Calculated properties

When a Zn atom (bonded to 4 O; 3.82 Å from the defect) at an O vacancy (charge 0; the missing O was bonded to 1 In and 3 Zn; nearest metals Zn at 1.6 Å, Zn at 1.8 Å, In at 1.9 Å, Zn at 3.1 Å and Zn at 3.2 Å) in amorphous In-Zn-O with In:Zn = 1:3 is calculated with DFT-r2SCAN (remark: such values missed their lab check; a learned potential made the glass; it may ionize in a larger cell), the C_Q (e²qQ/h) of ⁶⁷Zn is -16.9 MHz and the asymmetry parameter of the nuclear quadrupole interaction is 0.83.